We ran HISS on an isolated sheet of BiAsSe<sub>3</sub> (R3m) (N = 2 layers) and found that its ionization energy is 6.05 eV.

We ran DFT-HSE06 on Hf3ZrTi4As4 (Amm2) and found that its theoretical energy band gap is 0.00 eV.